Calculated properties

compound & space group & system & functional & remark & electron affinity χ [eV] \\
\hline
BaSbBr & Fdd2 & (010) surface, 5.1 Å film & PW91 & - & 2.7 \\
Cs3HBr2 & P-6m2 & (11-20) surface, 9.8 Å film & PBE+D3 & - & 0.5 \\
MoWS4 & - & neutral sulfur vacancy (next to 2 Mo and 1 W) in a sheet, 36-atom cell & r²SCAN & - & 4.8 \\
rhombohedral aluminum carbide & R-3m & (11-20) surface, 6.7 Å film & r²SCAN & - & 3.2 \\
Bi3SbO2S4 & - & freestanding sheet & PBEsol+D3(BJ) & doubtful & 3.6 \\
Al2GaSb3 & P3m1 & (11-20) surface, 8.8 Å film & GGA-PBE & - & 4.0 \\
CsVBr3 & P63/mmc & (11-20) surface, 7.5 Å film & GGA-PBE & not the ground state & 2.3 \\
In2SeTe & - & freestanding sheet & r²SCAN & doubtful & 4.2 \\
TiSiN2O & Cc & (010) surface, 8.7 Å film & r²SCAN & - & 3.2 \\
K5Cl3Br2 & C2/m & (100) surface, 19.9 Å film & r²SCAN & - & 2.1 \\
chalcopyrite ZnSnAs2 & I-42d & (110) surface, 4.1 Å film & HSE & - & 4.0 \\
BeZn3S3Se & P3m1 & (11-20) surface, 7.5 Å film & GGA-PBEsol & - & 3.3 \\
monoclinic GeAs & C2/m & sheet, 2 layers & DFT-LDA & - & 4.3 \\
InScYN3 & C2/m & (100) surface, 14.7 Å film & GGA-PBEsol & - & 2.7 \\
zinc-blende SiGe & - & (110) surface, 17.7 Å film, hydrogen-capped & GGA-PBEsol & - & 3.6 \\
InAlP2 & P-4m2 & (100) surface, 6.0 Å film & r²SCAN & - & 4.8 \\